Calculations on tetragonal LiAg2NbSe4 (#111) with PBEsol yield a heat of formation of -0.58 eV per atom.

With HSE06, we obtain for cubic Ni3AuS (#221) (remark: doubtful: it includes the strain energy of another functional's geometry) a heat of formation of -0.10 eV per atom.

With PBEsol, we obtain for CaPO3 (R-3) a heat of formation of -2.20 eV per atom.

With PBEsol+D3(BJ), we obtain for C6H12N4O8Si (P-1) (remark: doubtful: it includes the strain energy of another functional's geometry) a heat of formation of -0.43 eV per atom.

With BEEF-vdW, we obtain for orthorhombic VAg2 (#63) (remark: doubtful: it includes the strain energy of another functional's geometry) a heat of formation of 0.43 eV per atom.

With PET-MAD-S 1.6 (machine-learned potential), we obtain for tetragonal Ir4CuZnGa2 (#123) a heat of formation of -0.29 eV per atom.

Calculations on CaMg3La2Pt4 (C222) with LDA yield a heat of formation of -0.83 eV per atom.

Calculations on NaInAsH (P63mc) with PBEsol yield a heat of formation of -0.25 eV per atom.

Calculations on orthorhombic Ba4Zn3Al (#25) with r²SCAN yield a heat of formation of -0.20 eV per atom.

Calculations on orthorhombic Bi4SeTe5 (#44) with LDA (remark: doubtful: it includes the strain energy of another functional's geometry) yield a heat of formation of -0.08 eV per atom.

With PBEsol, we obtain for rhombohedral TaNbV2C3 (#160) a heat of formation of -0.53 eV per atom.

With MACE-MPA-0 (machine-learned potential), we obtain for triclinic BaBiO3 (#2) a heat of formation of -1.98 eV per atom.

Calculations on PbNb6S16 (Amm2) with SevenNet-l3i5 (machine-learned potential) yield a heat of formation of -0.64 eV per atom.

With OFR2, we obtain for Cr2RuPt (Pmmm) (remark: doubtful: it includes the strain energy of another functional's geometry) a heat of formation of -0.01 eV per atom.

Calculations on tetragonal GaBSi4As2 (#82) with PBEsol yield a heat of formation of 0.03 eV per atom.

Calculations on rhombohedral Ba2SrIn3Sn3H3 (#146) with HSE06 yield a heat of formation of -0.50 eV per atom.